Calculated properties

According to SevenNet-0 (machine-learned potential), trigonal In₂AlP₂As [P3m1] has a ΔE_f of -0.3 eV per atom.
At the DFT-r2SCAN level, B2 LaAg shows a ΔE_f of -0.3 eV per atom.